| Crystal | Case | Theory | Remark | Result |
|---|---|---|---|---|
| the aqueous equilibrium [Cu(CH2N5)(H2O)] ⇌ [Cu(CH2N5)(OH)]⁻ + H⁺ | ligand, in any protonation state: 5-aminotetrazolate | r2SCAN-D4/SMD//B3LYP-D4 with no outer waters and a literature proton hydration energy | the same calculation in ωB97M-V/SMD missed its lab check; the method's mean absolute error on like measurements is 4.0 log units | pKa at 25 °C 6.8 |
| deprotonation of [Zn(C$_2$H$_6$O$_7$P$_2$)(H$_2$O)$_4$] to [Zn(C$_2$H$_5$O$_7$P$_2$)(H$_2$O)$_4$]⁻ and H⁺ in aqueous solution | ligand, in any protonation state: 1-hydroxyethane-1,1-diphosphonate | ωB97M-V/SMD//B3LYP-D4 with no outer waters and a literature proton hydration energy | this method missed its lab check; the method's mean absolute error on like measurements is 4.1 log units | pKa at 25 °C 2.7; standard Gibbs energy of reaction at 25 °C 15.4 kJ/mol |
| ionization equilibrium [Cd(NO$_3$)(H$_2$O)$_5$]⁺ ⇌ H⁺ + [Cd(NO$_3$)(OH)(H$_2$O)$_4$] in aqueous media | ligand, in any protonation state: nitrate | ωB97M-V/SMD//B3LYP-D4 with no outer waters and a literature proton hydration energy | this method missed its lab check; the method's mean absolute error on like measurements is 4.1 log units | pKa at 25 °C 12.2; standard Gibbs energy of reaction at 25 °C 69.8 kJ/mol |
| ionization equilibrium [P(OH)$_4$]⁺ ⇌ H⁺ + [PO(OH)$_3$] in aqueous media | - | ωB97M-V/SMD//B3LYP-D4 with 12 explicit outer waters | this method missed its lab check; the method's mean absolute error on like measurements is 1.6 log units; a structure keeps a stray imaginary mode; a species often fell apart among outer waters | pKa at 25 °C 0.0; standard Gibbs energy of reaction at 25 °C 0.0 kJ/mol |
| [Sr(H$_2$O)$_9$]²⁺ = [Sr(OH)(H$_2$O)$_7$]⁺ + H$_2$O + H⁺ (aqueous) | - | ωB97M-V/SMD//B3LYP-D4 with no outer waters and a literature proton hydration energy | this method missed its lab check; the method's mean absolute error on like measurements is 4.1 log units | pKa at 25 °C 14.8; standard Gibbs energy of reaction at 25 °C 84.4 kJ/mol |
| [Sn(H$_2$O)$_5$]²⁺ = [Sn(OH)(H$_2$O)$_3$]⁺ + H$_2$O + H⁺ (aqueous) | - | ωB97M-V/C-PCM//B3LYP-D4 with no outer waters and a literature proton hydration energy | the same calculation in ωB97M-V/SMD missed its lab check | pKa at 25 °C -6.1 |
| ionization equilibrium [Ni(NO$_3$)(H$_2$O)$_5$]⁺ ⇌ H⁺ + [Ni(NO$_3$)(OH)(H$_2$O)$_4$] in aqueous media | ligand, in any protonation state: nitrate | r2SCAN-D4/SMD//B3LYP-D4 with no outer waters and a literature proton hydration energy | the same calculation in ωB97M-V/SMD missed its lab check; the method's mean absolute error on like measurements is 4.0 log units | pKa at 25 °C 12.3 |
| deprotonation of [NbOCl$_2$(OH)(H$_2$O)$_2$] to [NbOCl$_2$(OH)$_2$(H$_2$O)]⁻ and H⁺ in aqueous solution | - | PBE0-D3(BJ)/SMD//B3LYP-D4 with no outer waters and a literature proton hydration energy | the same calculation in ωB97M-V/SMD missed its lab check; the method's mean absolute error on like measurements is 4.1 log units | pKa at 25 °C 2.3 |
| the aqueous equilibrium [TiCl(OH)3(H2O)2] ⇌ [TiCl(OH)4(H2O)]⁻ + H⁺ | - | ωB97M-V/SMD//B3LYP-D4 with 12 explicit outer waters | this method missed its lab check; the method's mean absolute error on like measurements is 1.6 log units | pKa at 25 °C 5.1; standard Gibbs energy of reaction at 25 °C 28.9 kJ/mol |
| the aqueous equilibrium [CeF3(H2O)3] ⇌ [CeF3(OH)(H2O)2]⁻ + H⁺ | - | PBE0-D3(BJ)/SMD//B3LYP-D4 with 12 explicit outer waters | the same calculation in ωB97M-V/SMD missed its lab check; the method's mean absolute error on like measurements is 2.2 log units | pKa at 25 °C 12.0 |
| the aqueous equilibrium [MoCl(OH)3(H2O)2] ⇌ [MoCl(OH)4(H2O)]⁻ + H⁺ | - | r2SCAN-D4/SMD//B3LYP-D4 with 12 explicit outer waters | the same calculation in ωB97M-V/SMD missed its lab check; the method's mean absolute error on like measurements is 2.6 log units | pKa at 25 °C 3.6 |
| aqueous equilibrium [Ni(OH)3(H2O)3]⁻ ⇌ [Ni(OH)4]²⁻ + 2 H2O + H⁺ | - | ωB97M-V/C-PCM//B3LYP-D4 with no outer waters and a literature proton hydration energy | the same calculation in ωB97M-V/SMD missed its lab check | pKa at 25 °C 19.4 |
| [V(OH)(H$_2$O)$_5$]2+ = [V(OH)$_2$(H$_2$O)$_4$]+ + H+ (aqueous) | - | PBE0-D3(BJ)/SMD//B3LYP-D4 with no outer waters and a literature proton hydration energy | the same calculation in ωB97M-V/SMD missed its lab check; the method's mean absolute error on like measurements is 4.1 log units | pKa at 25 °C 2.2 |
| ionization of aqueous C$_2$H$_6$O$_2$ to C$_2$H$_5$O$_2$⁻ and H⁺ | ligand, in any protonation state: ethylene glycol | ωB97M-V/SMD//B3LYP-D4 with 12 explicit outer waters | the method's mean absolute error on like measurements is 1.1 log units | pKa at 25 °C 13.1; standard Gibbs energy of reaction at 25 °C 74.6 kJ/mol |
| aqueous deprotonation with ligand loss [Ga(C$_4$H$_4$O$_6$)(H$_2$O)$_4$]⁺ → [Ga(C$_4$H$_3$O$_6$)(H$_2$O)$_3$] + H$_2$O + H⁺ | ligand, in any protonation state: L-tartrate | ωB97M-V/SMD//B3LYP-D4 with no outer waters and a literature proton hydration energy | this method missed its lab check; the method's mean absolute error on like measurements is 4.1 log units | pKa at 25 °C -1.8; standard Gibbs energy of reaction at 25 °C -10.1 kJ/mol |
| the aqueous equilibrium [Zr(C3H2O4)(OH)2(H2O)3] ⇌ [Zr(C3H2O4)(OH)3(H2O)]⁻ + H2O + H⁺ | ligand, in any protonation state: malonate | r2SCAN-D4/SMD//B3LYP-D4 with no outer waters and a literature proton hydration energy | the same calculation in ωB97M-V/SMD missed its lab check; the method's mean absolute error on like measurements is 4.0 log units | pKa at 25 °C 2.4 |
| aqueous equilibrium [Fe(C2H7O7P2)(H2O)4]²⁺ + H2O ⇌ [Fe(C2H7O7P2)(OH)(H2O)4]⁺ + H⁺ | ligand, in any protonation state: 1-hydroxyethane-1,1-diphosphonate | LC-ωPBE-D3(BJ)/SMD//B3LYP-D4 with no outer waters and a literature proton hydration energy | the same calculation in ωB97M-V/SMD missed its lab check; the method's mean absolute error on like measurements is 4.1 log units | pKa at 25 °C -2.0 |
| reaction C$_3$H$_8$NO$_2$⁺(aq) ⇌ C$_3$H$_7$NO$_2$(aq) + H⁺(aq) | ligand, in any protonation state: L-alaninate | DLPNO-CCSD(T)/CBS//B3LYP-D4 plus ωB97M-V/SMD solvation with no outer waters and a literature proton hydration energy | the same calculation in ωB97M-V/SMD missed its lab check; the method's mean absolute error on like measurements is 3.2 log units | pKa at 25 °C 3.0 |
| formation of [Mn(OH)$_3$(H$_2$O)]⁻ from aqueous [Mn(OH)$_2$(H$_2$O)$_3$] with release of H$_2$O and H⁺ | - | ωB97M-V/SMD//B3LYP-D4 with no outer waters and a literature proton hydration energy | this method missed its lab check; the method's mean absolute error on like measurements is 4.1 log units | pKa at 25 °C 11.8; standard Gibbs energy of reaction at 25 °C 67.4 kJ/mol |
| deprotonation of [NbO(H$_3$SiO$_4$)(OH)$_2$(H$_2$O)$_2$] to [NbO(H$_3$SiO$_4$)(OH)$_3$(H$_2$O)]⁻ and H⁺ in aqueous solution | ligand, in any protonation state: silicate | r2SCAN-D4/SMD//B3LYP-D4 with 12 explicit outer waters | the same calculation in ωB97M-V/SMD missed its lab check; the method's mean absolute error on like measurements is 2.6 log units | pKa at 25 °C 5.1 |
| ionization equilibrium [Cu(C$_2$H$_8$N$_2$)(H$_2$O)]⁺ ⇌ H⁺ + [Cu(C$_2$H$_8$N$_2$)(OH)] in aqueous media | ligand, in any protonation state: ethylenediamine | r2SCAN-D4/SMD//B3LYP-D4 with no outer waters and a literature proton hydration energy | the same calculation in ωB97M-V/SMD missed its lab check; the method's mean absolute error on like measurements is 4.0 log units | pKa at 25 °C 10.1 |
| the aqueous equilibrium [CuF3(H2O)]⁻ ⇌ [CuF3(OH)]²⁻ + H⁺ | - | ωB97M-V/SMD//B3LYP-D4 with no outer waters and a literature proton hydration energy | this method missed its lab check; the method's mean absolute error on like measurements is 4.1 log units | pKa at 25 °C 12.6; standard Gibbs energy of reaction at 25 °C 71.9 kJ/mol |
| dissociation of [WO$_2$(HPO$_4$)(OH)(H$_2$O)$_2$]⁻ into [WO$_2$(HPO$_4$)(OH)$_2$(H$_2$O)]²⁻ and H⁺ in water | ligand, in any protonation state: phosphate | ωB97M-V/C-PCM//B3LYP-D4 with no outer waters and a literature proton hydration energy | the same calculation in ωB97M-V/SMD missed its lab check | pKa at 25 °C 3.3 |
| [Ni(NH$_2$OH)(H$_2$O)$_5$]2+ = [Ni(NH$_2$O)(H$_2$O)$_5$]+ + H+ (aqueous) | ligand, in any protonation state: hydroxylamine | PBE0-D3(BJ)/SMD//B3LYP-D4 with no outer waters and a literature proton hydration energy | the same calculation in ωB97M-V/SMD missed its lab check; the method's mean absolute error on like measurements is 4.1 log units | pKa at 25 °C 11.6 |
| aqueous equilibrium [Ti(H2O)7]⁴⁺ ⇌ [Ti(OH)(H2O)5]³⁺ + H2O + H⁺ | - | LC-ωPBE-D3(BJ)/SMD//B3LYP-D4 with no outer waters and a literature proton hydration energy | the same calculation in ωB97M-V/SMD missed its lab check; the method's mean absolute error on like measurements is 4.1 log units | pKa at 25 °C -24.7 |
| the aqueous equilibrium [Ti(OH)3(H2O)3] ⇌ [Ti(OH)4(H2O)2]⁻ + H⁺ | - | r2SCAN-D4/SMD//B3LYP-D4 with 12 explicit outer waters | the same calculation in ωB97M-V/SMD missed its lab check; the method's mean absolute error on like measurements is 2.6 log units | pKa at 25 °C 9.9 |
| ionization equilibrium [Co(H$_3$SiO$_4$)(H$_2$O)$_5$]⁺ ⇌ H⁺ + [Co(H$_3$SiO$_4$)(OH)(H$_2$O)$_4$] in aqueous media | ligand, in any protonation state: silicate | PBE0-D3(BJ)/SMD//B3LYP-D4 with 12 explicit outer waters | the same calculation in ωB97M-V/SMD missed its lab check; the method's mean absolute error on like measurements is 2.2 log units | pKa at 25 °C 7.6 |
| the aqueous equilibrium [InCl3(H2O)3] ⇌ [InCl3(OH)(H2O)2]⁻ + H⁺ | - | r2SCAN-D4/SMD//B3LYP-D4 with no outer waters and a literature proton hydration energy | the same calculation in ωB97M-V/SMD missed its lab check; the method's mean absolute error on like measurements is 4.0 log units | pKa at 25 °C 6.3 |
| [In(C$_3$H$_3$O$_4$)(H$_2$O)$_5$]²⁺ = [In(C$_3$H$_2$O$_4$)(H$_2$O)$_4$]⁺ + H$_2$O + H⁺ (aqueous) | ligand, in any protonation state: malonate | PBE0-D3(BJ)/SMD//B3LYP-D4 with no outer waters and a literature proton hydration energy | the same calculation in ωB97M-V/SMD missed its lab check; the method's mean absolute error on like measurements is 4.1 log units | pKa at 25 °C 0.3 |
| the aqueous equilibrium [Ge(OH)3(H2O)2]⁺ ⇌ [Ge(OH)4] + H2O + H⁺ | - | ωB97M-V/SMD//B3LYP-D4 with 12 explicit outer waters | this method missed its lab check; the method's mean absolute error on like measurements is 1.6 log units | pKa at 25 °C -0.5; standard Gibbs energy of reaction at 25 °C -2.7 kJ/mol |
| [Bi(H$_2$PO$_4$)(H$_2$O)$_7$]²⁺ = [Bi(H$_2$PO$_4$)(OH)(H$_2$O)$_4$]⁺ + 2 H$_2$O + H⁺ (aqueous) | ligand, in any protonation state: phosphate | ωB97M-V/C-PCM//B3LYP-D4 with no outer waters and a literature proton hydration energy | the same calculation in ωB97M-V/SMD missed its lab check | pKa at 25 °C -5.3 |
| ionization of aqueous NH$_2$OH to NH$_2$O⁻ and H⁺ | ligand, in any protonation state: hydroxylamine | ωB97M-V/SMD//B3LYP-D4 with no outer waters and a literature proton hydration energy | this method missed its lab check; the method's mean absolute error on like measurements is 3.0 log units | pKa at 25 °C 24.4; standard Gibbs energy of reaction at 25 °C 139.4 kJ/mol |